Simulation summary

Formula	Space group	Functional	Result
Sc4C2Se	Cmcm	DFT-r2SCAN	resistivity times mean free path along worst axis 57.1 ×10⁻¹⁶ Ω m²
LaSrGe3	Cmcm	DFT-r2SCAN	electrons per atom (filled shells, Ge 4p) 3.0; band centre from the Fermi level (filled shells, Ge 4p) -2.94 eV